Simulation summary

Task: estimate the r2SCAN result for ScLiFr2F6 (space group Fm-3m).
Answer: electron effective mass mn* (density of states) 33 m_0, effective conduction band density of states (300 K) 4.7e+21 per cm³, spacing of the two lowest CBs 0.00 eV, hole effective mass mp* 4.2 m_0, valence-band density-of-states effective mass 21 m_0 and effective DOS Nv (T = 300 K) 2.4e+21 per cm³

Task: estimate the r2SCAN+rVV10 result for TlKSiS3 (space group C2/m).
Answer: electron effective mass mn* (density of states) 1.4 m_0, effective conduction band density of states (300 K) 4.2e+19 per cm³, spacing of the two lowest CBs 1.07 eV, hole effective mass mp* 1.0 m_0, valence-band density-of-states effective mass 2.2 m_0 and effective DOS Nv (T = 300 K) 8.2e+19 per cm³

Task: estimate the r2SCAN result for CdRa2PoO6 (space group Fm-3m).
Answer: electron effective mass mn* (density of states) 0.14 m_0, effective conduction band density of states (300 K) 1.2e+18 per cm³, hole effective mass mp* 1.7 m_0, valence-band density-of-states effective mass 13 m_0, effective DOS Nv (T = 300 K) 1.1e+21 per cm³ and splitting of the top two valence bands 0.00 eV

Q: What does r2SCAN give for Rh2GaNa3O6 (space group C2/m)?
A: The electron effective mass mn* (density of states) is 3.8 m_0, the effective conduction band density of states (300 K) is 1.8e+20 per cm³, the spacing of the two lowest CBs is 0.38 eV, the hole effective mass mp* is 6.2 m_0, the valence-band density-of-states effective mass is 17 m_0 and the effective DOS Nv (T = 300 K) is 1.7e+21 per cm³.

Task: estimate the r2SCAN+rVV10 result for ScCuCsBr6 (space group P1).
Answer: electron effective mass mn* (density of states) 4.7 m_0, effective conduction band density of states (300 K) 2.5e+20 per cm³, ΔE to next CB (same spin) 2.44 eV, E_CBM(opposite spin) − E_CBM 2.49 eV, hole effective mass mp* 3.8 m_0 and valence-band density-of-states effective mass 2.5 m_0

Task: estimate the r2SCAN+rVV10 result for CoOs(NH3)6(SCN)6 (space group P-1).
Answer: electron effective mass mn* (density of states) 8.7 m_0, effective conduction band density of states (300 K) 6.4e+20 per cm³, ΔE to next CB (same spin) 1.66 eV, E_CBM(opposite spin) − E_CBM 1.68 eV, hole effective mass mp* 41 m_0 and valence-band density-of-states effective mass 9.5 m_0

Q: What does r2SCAN give for Hf7CeO16 (space group P1)?
A: The electron effective mass mn* (density of states) is 38 m_0, the effective conduction band density of states (300 K) is 5.9e+21 per cm³, the spacing of the two lowest CBs is 0.08 eV, the hole effective mass mp* is 2.7 m_0, the valence-band density-of-states effective mass is 2.9 m_0 and the effective DOS Nv (T = 300 K) is 1.2e+20 per cm³.

Task: estimate the r2SCAN+rVV10 result for C8H12FeK2N12 (space group R-3).
Answer: electron effective mass mn* (density of states) 12 m_0, effective conduction band density of states (300 K) 1.1e+21 per cm³, spacing of the two lowest CBs 0.27 eV, hole effective mass mp* 29 m_0, valence-band density-of-states effective mass 24 m_0 and effective DOS Nv (T = 300 K) 2.9e+21 per cm³

Q: What does r2SCAN give for Cu2BrCl (space group I-42d)?
A: The electron effective mass mn* (density of states) is 0.24 m_0, the effective conduction band density of states (300 K) is 2.9e+18 per cm³, the spacing of the two lowest CBs is 2.45 eV, the hole effective mass mp* is 1.6 m_0, the valence-band density-of-states effective mass is 3.6 m_0 and the effective DOS Nv (T = 300 K) is 1.7e+20 per cm³.

Q: What does r2SCAN+rVV10 give for HfRb2S4 (space group Pbca)?
A: The electron effective mass mn* (density of states) is 7.3 m_0, the effective conduction band density of states (300 K) is 5e+20 per cm³, the spacing of the two lowest CBs is 0.00 eV, the hole effective mass mp* is 1.2 m_0, the valence-band density-of-states effective mass is 3.6 m_0 and the effective DOS Nv (T = 300 K) is 1.7e+20 per cm³.

Q: What does r2SCAN+U give for MgFe2SbO6 (space group P1)?
A: The electron effective mass mn* (density of states) is 13 m_0, the effective conduction band density of states (300 K) is 1.1e+21 per cm³, the ΔE to next CB (same spin) is 0.06 eV, the E_CBM(opposite spin) − E_CBM is 0.61 eV, the hole effective mass mp* is 18 m_0 and the valence-band density-of-states effective mass is 13 m_0.

Q: What does r2SCAN give for YbBO3 (space group R-3c)?
A: The electron effective mass mn* (density of states) is 16 m_0, the effective conduction band density of states (300 K) is 1.7e+21 per cm³, the ΔE to next CB (same spin) is 0.00 eV, the E_CBM(opposite spin) − E_CBM is 4.82 eV, the hole effective mass mp* is 3.8 m_0 and the valence-band density-of-states effective mass is 4.8 m_0.

Task: estimate the r2SCAN result for SbP2O7 (space group P21/c).
Answer: electron effective mass mn* (density of states) 2.1 m_0, effective conduction band density of states (300 K) 7.8e+19 per cm³, spacing of the two lowest CBs 0.00 eV, hole effective mass mp* 31 m_0, valence-band density-of-states effective mass 15 m_0 and effective DOS Nv (T = 300 K) 1.5e+21 per cm³

Q: What does r2SCAN give for TiCr2MnSe6 (space group R3)?
A: The electron effective mass mn* (density of states) is 3.3 m_0, the effective conduction band density of states (300 K) is 1.5e+20 per cm³, the ΔE to next CB (same spin) is 0.08 eV, the E_CBM(opposite spin) − E_CBM is 0.56 eV, the hole effective mass mp* is 0.90 m_0 and the valence-band density-of-states effective mass is 2.3 m_0.

Q: What does r2SCAN+U give for UCs3Cl7 (space group Cm)?
A: The electron effective mass mn* (density of states) is 12 m_0, the effective conduction band density of states (300 K) is 1e+21 per cm³, the ΔE to next CB (same spin) is 0.22 eV, the E_CBM(opposite spin) − E_CBM is 1.07 eV, the valence-band density-of-states effective mass is 15 m_0 and the effective DOS Nv (T = 300 K) is 1.4e+21 per cm³.

Task: estimate the r2SCAN+rVV10 result for AcSrAsSe (space group R3m).
Answer: electron effective mass mn* (density of states) 0.93 m_0, effective conduction band density of states (300 K) 2.2e+19 per cm³, spacing of the two lowest CBs 2.51 eV, hole effective mass mp* 0.87 m_0, valence-band density-of-states effective mass 1.4 m_0 and effective DOS Nv (T = 300 K) 4.2e+19 per cm³

Q: What does r2SCAN give for Li2GeMoN4 (space group I-4)?
A: The electron effective mass mn* (density of states) is 0.64 m_0, the effective conduction band density of states (300 K) is 1.3e+19 per cm³, the spacing of the two lowest CBs is 1.45 eV, the hole effective mass mp* is 2.3 m_0, the valence-band density-of-states effective mass is 7.0 m_0 and the effective DOS Nv (T = 300 K) is 4.6e+20 per cm³.

Task: estimate the r2SCAN+rVV10 result for Cs2SbBr6Cl (space group Fm-3m).
Answer: electron effective mass mn* (density of states) 0.23 m_0, effective conduction band density of states (300 K) 2.7e+18 per cm³, spacing of the two lowest CBs 3.87 eV, hole effective mass mp* 0.68 m_0, valence-band density-of-states effective mass 6.7 m_0 and effective DOS Nv (T = 300 K) 4.3e+20 per cm³

Q: What does r2SCAN+rVV10 give for needle-like SrHfSe3 (space group Pnma)?
A: The electron effective mass mn* (density of states) is 0.65 m_0, the effective conduction band density of states (300 K) is 1.3e+19 per cm³, the spacing of the two lowest CBs is 0.07 eV, the hole effective mass mp* is 0.44 m_0, the valence-band density-of-states effective mass is 0.49 m_0 and the effective DOS Nv (T = 300 K) is 8.5e+18 per cm³.

Task: estimate the r2SCAN+U result for V4O5F7 (space group P1).
Answer: electron effective mass mn* (density of states) 5.2 m_0, effective conduction band density of states (300 K) 3e+20 per cm³, ΔE to next CB (same spin) 0.12 eV, valence-band density-of-states effective mass 25 m_0, effective DOS Nv (T = 300 K) 3.2e+21 per cm³ and energy separation to the next valence band of the same spin 0.02 eV

Task: estimate the r2SCAN+U result for RuFeSr2O6 (space group Fm-3m).
Answer: electron effective mass mn* (density of states) 4.8 m_0, effective conduction band density of states (300 K) 2.7e+20 per cm³, ΔE to next CB (same spin) 0.07 eV, hole effective mass mp* 2.3 m_0, valence-band density-of-states effective mass 6.8 m_0 and effective DOS Nv (T = 300 K) 4.5e+20 per cm³

Task: estimate the r2SCAN result for NpInO4 (space group Cmmm).
Answer: electron effective mass mn* (density of states) 3.3 m_0, effective conduction band density of states (300 K) 1.5e+20 per cm³, ΔE to next CB (same spin) 0.21 eV, hole effective mass mp* 14 m_0, valence-band density-of-states effective mass 21 m_0 and effective DOS Nv (T = 300 K) 2.3e+21 per cm³

Q: What does r2SCAN give for GaScCa2Se5 (space group Cmc21)?
A: The electron effective mass mn* (density of states) is 0.72 m_0, the effective conduction band density of states (300 K) is 1.5e+19 per cm³, the spacing of the two lowest CBs is 0.10 eV, the hole effective mass mp* is 0.95 m_0, the valence-band density-of-states effective mass is 0.89 m_0 and the effective DOS Nv (T = 300 K) is 2.1e+19 per cm³.

Task: estimate the r2SCAN result for La2SiO4Se (space group Pbcm).
Answer: electron effective mass mn* (density of states) 4.5 m_0, effective conduction band density of states (300 K) 2.4e+20 per cm³, spacing of the two lowest CBs 0.00 eV, hole effective mass mp* 1.1 m_0, valence-band density-of-states effective mass 4.7 m_0 and effective DOS Nv (T = 300 K) 2.6e+20 per cm³

Task: estimate the r2SCAN+U result for NbMnBa2O6 (space group Pnma).
Answer: electron effective mass mn* (density of states) 3.0 m_0, effective conduction band density of states (300 K) 1.3e+20 per cm³, ΔE to next CB (same spin) 0.00 eV, hole effective mass mp* 1.2 m_0, valence-band density-of-states effective mass 1.3 m_0 and effective DOS Nv (T = 300 K) 3.6e+19 per cm³

Q: What does r2SCAN give for Ca2LiNaF6 (space group R3)?
A: The electron effective mass mn* (density of states) is 0.62 m_0, the effective conduction band density of states (300 K) is 1.2e+19 per cm³, the spacing of the two lowest CBs is 2.00 eV, the hole effective mass mp* is 23 m_0, the valence-band density-of-states effective mass is 23 m_0 and the effective DOS Nv (T = 300 K) is 2.8e+21 per cm³.

Task: estimate the r2SCAN+rVV10 result for KFr4Br5 (space group I4/m).
Answer: electron effective mass mn* (density of states) 0.34 m_0, effective conduction band density of states (300 K) 5e+18 per cm³, spacing of the two lowest CBs 1.39 eV, hole effective mass mp* 4.3 m_0, valence-band density-of-states effective mass 11 m_0 and effective DOS Nv (T = 300 K) 9e+20 per cm³

Task: estimate the r2SCAN+rVV10 result for C16H28O2S2Si4 (space group P-1).
Answer: electron effective mass mn* (density of states) 12 m_0, effective conduction band density of states (300 K) 1.1e+21 per cm³, spacing of the two lowest CBs 0.07 eV, hole effective mass mp* 10 m_0, valence-band density-of-states effective mass 8.1 m_0 and effective DOS Nv (T = 300 K) 5.8e+20 per cm³

Q: What does r2SCAN+rVV10 give for Rb2CeAcSe4 (space group P2/m)?
A: The electron effective mass mn* (density of states) is 16 m_0, the effective conduction band density of states (300 K) is 1.6e+21 per cm³, the ΔE to next CB (same spin) is 0.00 eV, the valence-band density-of-states effective mass is 25 m_0, the effective DOS Nv (T = 300 K) is 3.2e+21 per cm³ and the energy separation to the next valence band of the same spin is 1.48 eV.

Q: What does r2SCAN+rVV10 give for Tl5CsBr6 (space group C2/m)?
A: The electron effective mass mn* (density of states) is 0.55 m_0, the effective conduction band density of states (300 K) is 1e+19 per cm³, the spacing of the two lowest CBs is 0.53 eV, the hole effective mass mp* is 0.90 m_0, the valence-band density-of-states effective mass is 1.3 m_0 and the effective DOS Nv (T = 300 K) is 3.9e+19 per cm³.

Q: What does r2SCAN+rVV10 give for Ba2LuS3Br (space group P4/nmm)?
A: The electron effective mass mn* (density of states) is 0.88 m_0, the effective conduction band density of states (300 K) is 2.1e+19 per cm³, the spacing of the two lowest CBs is 0.01 eV, the hole effective mass mp* is 1.0 m_0, the valence-band density-of-states effective mass is 2.3 m_0 and the effective DOS Nv (T = 300 K) is 8.5e+19 per cm³.

Task: estimate the r2SCAN+rVV10 result for VFrS2 (space group C2/c).
Answer: electron effective mass mn* (density of states) 8.2 m_0, effective conduction band density of states (300 K) 5.9e+20 per cm³, spacing of the two lowest CBs 0.81 eV, hole effective mass mp* 4.9 m_0, valence-band density-of-states effective mass 11 m_0 and effective DOS Nv (T = 300 K) 8.6e+20 per cm³